{"formula": "amorphous multicomponent oxide with In, Ga and Zn cations in a mole ratio of 5:1:6", "case": "In atom (neighbours O at 2.11, 2.12, 2.13, 2.15 and 2.25 Å; nearest metal Zn at 2.99 Å; 2.02 Å from the defect) at an O vacancy with one H 2.4 Å away (charge 0; as H on metal; the missing O was bonded to 2 In and 2 Zn; the metals nearest to the vacant site are In at 1.8 Å, In at 2.0 Å, In at 2.5 Å, Zn at 2.5 Å and Zn at 2.8 Å)", "xc": "HSE06 on r²SCAN geometries", "remark": "not checked against measurements; a learned potential made the glass; it may ionize in a larger cell; this method's Ga and In couplings were 30 to 70% too small in two measured radicals; the isotropic part lacks core polarization; this form is never the stable one in HSE06", "¹¹⁵In Fermi contact hyperfine coupling [MHz]": 832, "principal ¹¹⁵In hyperfine coupling constant of least magnitude [MHz]": 789, "¹¹⁵In hyperfine coupling tensor principal component (intermediate in magnitude) [MHz]": 792, "principal ¹¹⁵In hyperfine coupling constant of greatest magnitude [MHz]": 915}
{"formula": "amorphous multicomponent oxide with In, Ga and Zn cations in a mole ratio of 10:1:1", "case": "In atom (neighbours O at 2.10, 2.11, 2.13, 2.14 and 2.26 Å; nearest metal In at 3.15 Å; 4.48 Å from the defect) at an O vacancy (charge +1; the missing O was bonded to 2 In and 1 Ga; nearest metals In at 1.8 Å, In at 2.2 Å, Ga at 2.8 Å, In at 3.2 Å and In at 3.5 Å)", "xc": "LAK on r²SCAN geometries", "remark": "not checked against measurements; a learned potential made the glass; it may ionize in a larger cell; the isotropic part lacks core polarization; this form is never the stable one in HSE06", "¹¹⁵In Fermi contact hyperfine coupling [MHz]": 59.1, "principal ¹¹⁵In hyperfine coupling constant of least magnitude [MHz]": 56.7, "¹¹⁵In hyperfine coupling tensor principal component (intermediate in magnitude) [MHz]": 56.8, "principal ¹¹⁵In hyperfine coupling constant of greatest magnitude [MHz]": 63.8}